sellaite (MgF2) | EOM-CCSD | EOM-CCSD average energy of the F-centre absorption band 5.67 eV | photon energy hν of the lowest F-centre band component (EOM-CCSD) 5.48 eV | F-centre absorption band splitting by equation-of-motion CCSD 0.38 eV
LiRhPd3Zn3 (11-20) (space group R-3m) | r2SCAN meta-GGA | surface energy 1.5 J/m²
Gd3Sb5O12 (space group I-43m) | r2SCAN, with faces that a learned potential relaxed and DFT didn't | formation energy of a 5 nm nanoparticle from MLIP-relaxed slabs (no DFT relaxation) -2.239 eV/atom
ZnInAl4As5Te (space group Pmc21) | r2SCAN meta-GGA | ρ_calc 4.44 g cm⁻³ | energy relative to the most stable decomposition products 26 meV/atom | cohesion energy 3.46 eV/atom
Ra2CaH2O2 (space group I4/mmm) | HSE06 hybrid DFT | formation energy from the elements -1.7 eV/atom
Sc4HfN3 (space group P63/mmc), O at infinite dilution | r2SCAN meta-GGA | solution energy of O on the N site -7.69 eV | E_sol(O_N) at the solubility limit -0.68 eV | O_N defect relaxation volume ΔV_rel -0.4 Å3
Hf3ZrNi4 (space group Imm2) | r2SCAN meta-GGA | ρ_calc 11.10 g cm⁻³ | energy relative to the most stable decomposition products 1 meV/atom | cohesion energy 5.91 eV/atom | density of states at the Fermi level 0.52 per eV per atom
Ba4Sr4Y4Al3SiO17N2F (space group Cm) | r2SCAN meta-GGA | formation energy from the elements -3.2 eV/atom